Computed values

With r²SCAN+rVV10//rev-vdW-DF2, we obtain for loss of the last ligand from Zn(N(CH$_{3}$)$_{2}$)* to form Zn* and N(CH$_{3}$)$_{2}$* on Mo(110) (remark: the same calculation in rev-vdW-DF2 missed its lab check; the saddle has no imaginary mode on a rigid slab; the barrier may be too low, as DFT didn't follow the whole path) an activation barrier from the adsorbed reactant of 0.12 eV.

Calculations on the dissociation of adsorbed CF$_{3}$C(O)O into adsorbed CF$_{3}$CO and O on Ru(0001) with rev-vdW-DF2 (remark: this method missed its lab check) yield an activation barrier from the adsorbed reactant of 0.72 eV.